Compound; Space group; Theory; Remark; Result
Ti2V3Ni intermetallic; R-3m; r²SCAN; -; "spectral width of the hyperbolic regime 0.00 eV; ⟨ε2^inter⟩ (800–2500 nm) 62"
Tl2Ti(IO3)6; R-3; r²SCAN; -; "single-crystal elastic constant C11 67.8 GPa; single-crystal elastic constant C12 21.4 GPa; single-crystal elastic constant C13 10.2 GPa; single-crystal elastic constant C33 53.4 GPa; single-crystal elastic constant C44 18.3 GPa; single-crystal elastic constant C14 -0.8 GPa"
La2IrAu3Al4 intermetallic; P-4m2; r²SCAN; -; "ε″ (interband, 0.5 eV) 78; ε″ (interband, 0.75 eV) 50; ε″ (interband, 1 eV) 33; ε″ (interband, 1.25 eV) 25; ε″ (interband, 1.5 eV) 17; ε″ (interband, 2 eV) 13"
ErZn2; Imma; r²SCAN; -; formation energy -0.46 eV per atom
Ti5Ni3 intermetallic; I4/mcm; r²SCAN; -; "shortest Ni–Ni distance 2.41 Å; shortest Ti–Ti distance 2.41 Å; shortest Ti–Ni distance 2.48 Å"
MgRhPd6; P4/mmm; r²SCAN; -; ⟨ε2^inter⟩ (800–2500 nm) 56
Ba2LaPt intermetallic; Amm2; r2SCAN+rVV10; -; DOS at the Fermi level (SOC included) 0.81 per eV per atom
Na2NpGeO6; P42/m; r²SCAN; -; "single-crystal elastic constant C11 131 GPa; single-crystal elastic constant C12 49.2 GPa; single-crystal elastic constant C13 41.4 GPa; single-crystal elastic constant C33 90.3 GPa; single-crystal elastic constant C44 1.1 GPa; single-crystal elastic constant C66 53.4 GPa"
Ca8RuAg2; Cm; r²SCAN; -; "calcium 3d density of states at the Fermi energy per eV per calcium atom 0.47; ruthenium 4d density of states at the Fermi energy per eV per ruthenium atom 0.45; silver 4d density of states at the Fermi energy per eV per silver atom 0.022"
Ag2NiF8; P21/c; r2SCAN+U; -; cell volume per atom 13.2 Å3/atom
Mn2O3F; Cmcm; r2SCAN+U; -; "electron effective mass along a 0.37 m₀; effective mass of electrons along the crystallographic b axis 0.44 m₀; c-axis electron effective mass 0.84 m₀"
thorium ruthenium boride ThRu4B4; I41/acd; r²SCAN; -; "lightness in the CIE L*a*b* color space 79; redness (a*) 0.00; colour coordinate b* 5; chroma (C*ab) 5"
Sm2(C4O4)3·4H2O; P21/c; HSE06; 4f levels left out; calculated E_gap 4.02 eV
gold indium fluoride AuInF6; P41212; r2SCAN + spin-orbit coupling; -; "SOC-induced valence-band spin splitting 3 meV; conduction-band spin splitting 7 meV"
NpO2(SeO3); P21/m; r2SCAN+rVV10; -; density ρ 6.43 g/cm^3
gadolinium vanadium oxide Gd2V2O7; Fd-3m; r2SCAN+U; -; "electron effective mass mn* (density of states) 0.57 m₀; Nc at room temperature 1.1e+19 cm⁻³; energy distance to the next-lowest conduction band with the same spin orientation 0.00 eV; energy offset to the CBM of the other spin channel 1.03 eV; mh 10 m₀; density of states effective mass of holes 15 m₀"